Computed values

The F_O–Al_Ti center in anatase O2Ti (charge 0, atom: F with 1 Al at 1.91 Å, 2 Ti at 2.09 to 2.26 Å and 1 O at 2.42 Å, part of the defect) was studied in r²SCAN, where its ground-state Bader charge of F equals -0.83 e.
The F_N defect in wurtzite GaN (charge 0, atom: F with 3 Ga at 1.92 to 2.26 Å, part of the defect) was studied in r²SCAN, where its ground-state Bader charge of F equals -0.85 e.
Within r²SCAN, the F_i defect in Al3Ru2 (space group I4/mmm, no. 139) (most favorable position, F surrounded by 3 Al and 1 Ru atoms) is found to have a QTAIM atomic charge q(F) of -1.05 e and a Bader atomic volume of fluorine of 9.4 Å³.
Within r2SCAN on r2SCAN+rVV10 geometries, an F atom (bonded to Ti, and to Ir of the surface; one of 2 alike) of intact adsorbed TiF4 on pristine iridium (111) substrate (surface coverage 0.98 nm⁻²) is found to have a ground-state Bader charge of F of -0.66 e, a Bader charge on F in the core-hole state, including the charge of the hole of -0.03 e and a change in adsorbate Bader electron population from the ground state to the core-hole state (overestimates electron transfer) of 0.50.
Within r2SCAN on r2SCAN+rVV10 geometries, an F atom (bonded to W; F-W 1.88 Å) of intact adsorbed WF6 on clean (110) surface of NiAl (surface coverage 1.08 nm⁻²) (remark: partly dissociated, with a bond stretched by over 18%; may be in another magnetic state; at best metastable, as a reacted form is lower) is found to have a ground-state Bader charge of F of -0.57 e, a Bader charge on F in the core-hole state, including the charge of the hole of 0.02 e and a change in adsorbate Bader electron population from the ground state to the core-hole state (overestimates electron transfer) of 0.86.
A surface F atom (bonded to 2 In; level with the surface's top heavy atom; one of 3 alike) of fluorinated bixbyite In2O3(111) surface (3.4 bridging F/nm²) was studied in r2SCAN on r2SCAN+rVV10 geometries, where its ground-state Bader charge of F equals -0.78 e and its Bader charge on F in the core-hole state, including the charge of the hole equals -0.03 e.
An F atom (bonded to S, and to Al of the surface) of intact adsorbed SF6 on clean (0001) face of Al2O3 in the alpha phase (surface coverage 0.73 nm⁻²) was studied in r2SCAN on r2SCAN+rVV10 geometries (remark: less sure, as electrons probably drifted into a level that the hole pulls down), where its Bader charge on F in the core-hole state, including the charge of the hole equals 0.00 e and its change in adsorbate Bader electron population from the ground state to the core-hole state (overestimates electron transfer) equals 0.16.
The Li_Zn–F_O center in GaInO4Zn (space group P2/m, no. 10) (Ga and Zn ordered in rows, charge 0, on the O site with 1 Zn at 1.98 Å and 3 In at 2.15 to 2.17 Å, atom: F with 1 Li at 2.10 Å and 3 In at 2.27 to 2.29 Å, part of the defect) was studied in r²SCAN, where its ground-state Bader charge of F equals -0.81 e.
Within r2SCAN on r2SCAN+rVV10 geometries, an F atom (bonded to Ta of the surface; one of 2 alike) of reacted octafluorocyclobutane (split into C4F6 (on Ta) and 2 × F (on Ta)) on clean, distorted cubic TaN(100) surface (surface coverage 0.65 nm⁻²) (remark: the thin slab distorts; the surface is metastable, as it has a lower form; other products may be lower) is found to have a ground-state Bader charge of F of -0.70 e, a Bader charge on F in the core-hole state, including the charge of the hole of 0.00 e and a change in adsorbate Bader electron population from the ground state to the core-hole state (overestimates electron transfer) of 0.35.
A surface F atom (bonded to Hf; 0.5 Å below the adsorbate-free surface's top heavy atom) beside intact adsorbed EtOH on fluorinated monoclinic HfO2(-111), with 18.3 F per nm² (coverage 0.76 per nm²) was studied in r2SCAN on r2SCAN+rVV10 geometries (remark: the surface is metastable, as it has a lower form; a bond of the surface opens), where its ground-state Bader charge of F equals -0.68 e and its Bader charge on F in the core-hole state, including the charge of the hole equals 0.05 e.
An F atom (bonded to 3 W of the surface; one of 2 alike) of reacted NF3 (split into N (on W) and 3 × F (on W)) on pristine tungsten (110) substrate (surface coverage 0.88 nm⁻²) was studied in r2SCAN on r2SCAN+rVV10 geometries (remark: other products may be lower), where its ground-state Bader charge of F equals -0.73 e, its Bader charge on F in the core-hole state, including the charge of the hole equals -0.08 e and its change in adsorbate Bader electron population from the ground state to the core-hole state (overestimates electron transfer) equals 0.41.
Within r2SCAN on r2SCAN+rVV10 geometries, an F atom (bonded to Si; one of 4 alike) of gaseous silicon tetrafluoride (SiF4) (isolated molecule) is found to have a ground-state Bader charge of F of -0.82 e and a Bader charge on F in the core-hole state, including the charge of the hole of 0.03 e.
Within r2SCAN on r2SCAN+rVV10 geometries, an F atom (bonded to C of the surface) of reacted ClF3 (split into ClF (with no bond to the surface), CH3F (with CH3 from the slab, with no bond to the surface) and F (on Si)) on amorphous SiO2 with a surface Si-CH3 density of 4.1 nm⁻² (surface coverage 0.69 nm⁻²) (remark: one small patch, and a learned potential made the glass; other products may be lower) is found to have a ground-state Bader charge of F of -0.68 e, a Bader charge on F in the core-hole state, including the charge of the hole of 0.06 e and a change in adsorbate Bader electron population from the ground state to the core-hole state (overestimates electron transfer) of 0.25.
Within r2SCAN on r2SCAN+rVV10 geometries, an F atom (in F4W; bonded to W; one of 3 alike) of reacted WF6 (split into F4W (on N and Si) and 2 × F (on Si)) on adsorbate-free β-Si3N4(0001) (surface coverage 0.67 nm⁻²) (remark: the surface is metastable, as it has a lower form; other products may be lower) is found to have a ground-state Bader charge of F of -0.56 e and a difference between the highest and lowest initial-state F 1s shifts of like atoms of 0.16 eV.
Within r²SCAN, the F_i defect in Al2Pt (space group Fm-3m, no. 225) (most favorable position, F surrounded by 2 Al and 1 Pt atoms) is found to have a QTAIM atomic charge q(F) of -0.95 e and a Bader atomic volume of fluorine of 11.3 Å³.
Within r²SCAN, B on Si's site next to F on O's site in Si2N2O (space group Cmc21) (charge 0, atom: F with 1 Si at 1.61 Å, part of the defect) is found to have a ground-state Bader charge of F of -0.87 e.